DFT results

formula & symmetry & system & theory & remark & result \\
\hline
IrLa6O12 & R-3 & - & r²SCAN & - & highest spin magnetic moment among all atomic sites 1.399 Bohr magnetons \\
Ca2Mg10AlIn2Ga & C2 & - & HISS & doubtful: the cell and its end members may not have kept one structure & ΔE_mix vs. C2/c CaMg5InGa and C2/c CaMg5AlIn 1.823 meV atom⁻¹ \\
Bi4MgRh2 & R-3m & substitutional Ag impurity at the Mg site, substituted fraction x = 1/4 & GGA-PBEsol & - & density of states within about 0.4 eV of the Fermi energy 0.557 states/eV per atom \\
AgFeSc2 & P4/mmm & - & HISS+SOC & - & density of states within about 0.2 eV of the Fermi energy 0.368 states/eV per atom; mean carrier speed at the Fermi energy 6.089 10⁵ m/s \\